r2SCAN run on Ti2V3C4 (C2/m), (201) surface finished: surface energy γ = 2.38 J m-2
r2SCAN run on Mn2Fe3Al (Cmmm), (001) slab finished: surface energy γ = 2.32 J m-2
r2SCAN run on Ru2Ge3 (P-4c2), (103) slab (remark: may be polar) finished: surface energy γ = 1.82 J m-2
r2SCAN run on wolframite-type ScNbO4, (111) slab finished: surface energy γ = 1.27 J m-2
r2SCAN run on BaAg2O2 (I4_1/amd), (100) slab finished: surface energy γ = 0.56 J m-2
r2SCAN run on Hf5CuBi3 (P6_3/mcm), (21-30) slab finished: surface energy γ = 1.12 J m-2
r2SCAN run on Mn2Ga3 (P4/m), (110) slab finished: surface energy γ = 1.16 J m-2
r2SCAN run on Fe2Co13 (P-1), (2-10) slab finished: surface energy γ = 2.43 J m-2
r2SCAN run on Sr3BiN (Pm-3m), (110) surface (remark: may be polar) finished: surface energy γ = 1.27 J m-2
r2SCAN run on Be3Al2Si6O18 (P6/mcc), (0001) surface (remark: may be polar) finished: surface energy γ = 4.40 J m-2
r2SCAN run on Na2ZnSi2O6 (Fdd2), (130) slab (remark: perhaps lowered by a distortion) finished: surface energy γ = 1.19 J m-2
r2SCAN run on CaIr2Ge2 (I4/mmm), (105) surface finished: surface energy γ = 1.25 J m-2